Computed values

Sc3InN4 (space group Cmmm) | PBE | computed band gap 0.8 eV
monoclinic In₂Ga₃Al₃N₈ (space group Pm) | mBJ | computed band gap 1.9 eV
hexagonal tungstic oxide (space group P6/mmm), under an applied pressure of 20 GPa | r2SCAN | computed band gap 1.1 eV; vs experiment: WO3 (hexagonal, P6/mmm): optical gap = 3.17 eV (nanostructure, hydrothermal nanosheet film grown with 20% ethanol, UV-Vis Tauc plot)
rhombohedral PdPtNi₂ (space group R-3m) | WC | computed band gap 0.0 eV